Simulation summary

[r2SCAN] CaPt3B2 (P6/mmm): minimum principal-axis plasma energy ħω_p,min = 3.73 eV, solar absorptance of a flat surface = 37 %, plasmonic quality factor −ε1/ε2 at 800 nm = 0.75, spectral reflectance at 800 nm = 63 %, T_vis (daylight, 10 nm thick film) = 37 %, reflectance difference between polarizations at 800 nm = 35 points
[r2SCAN+rVV10] Rb2TlPo6 (Immm): minimum principal-axis plasma energy ħω_p,min = 0.56 eV, solar absorptance of a flat surface = 33 %, plasmonic quality factor −ε1/ε2 at 633 nm = 5.16, spectral reflectance at 633 nm = 70 %, T_vis (daylight, 10 nm thick film) = 80 %, reflectance difference between polarizations at 633 nm = 74 points
[PBEsol] Hf4CN3 (R-3m), wavelength: 800, thickness: 10: minimum principal-axis plasma energy ħω_p,min = 6.36 eV, second-largest principal plasma energy ħω_p as a fraction of the largest = 1, spectral reflectance at 800 nm = 94 %, plasmonic quality factor −ε1/ε2 at 800 nm = 6.50, CIELAB lightness = 87, a* = 2
[r2SCAN] Hg3TaOF5 (Cm): minimum principal-axis plasma energy ħω_p,min = 0.72 eV, solar absorptance of a flat surface = 70 %, plasmonic quality factor −ε1/ε2 at 633 nm = 0.00, spectral reflectance at 633 nm = 25 %, T_vis (daylight, 10 nm thick film) = 50 %
[PBEsol] CaMg2Si3 (P6/mmm), wavelength: 250, thickness: 10: minimum principal-axis plasma energy ħω_p,min = 5.88 eV, spectral reflectance at 250 nm = 74 %, plasmonic quality factor −ε1/ε2 at 250 nm = 1.65, CIELAB lightness = 79, a* = 3, CIELAB yellow-blue coordinate b* = -6
[r2SCAN] AgOsO2Cl2 (Amm2): minimum principal-axis plasma energy ħω_p,min = 0.28 eV, solar absorptance of a flat surface = 46 %, T_vis (daylight, 20 nm thick film) = 80 %
[PBEsol] Ba2BiSb2 (Immm), wavelength: 1550, thickness: 10: minimum principal-axis plasma energy ħω_p,min = 1.24 eV, second-largest principal plasma energy ħω_p as a fraction of the largest = 0.51, spectral reflectance at 1550 nm = 48 %, plasmonic quality factor −ε1/ε2 at 1550 nm = 0.24, CIELAB lightness = 76, a* = 0.00
[PBEsol] MgIn2Te (I4/mmm), wavelength: 633, thickness: 10: minimum principal-axis plasma energy ħω_p,min = 4.54 eV, second-largest principal plasma energy ħω_p as a fraction of the largest = 1, spectral reflectance at 633 nm = 64 %, plasmonic quality factor −ε1/ε2 at 633 nm = 0.17, CIELAB lightness = 81, a* = 6